First-principles data

Within r2SCAN+D3(BJ), Sb4SSe3Te2 (R3m, rhombohedral) is found to have a calculated band gap of 0.5 eV.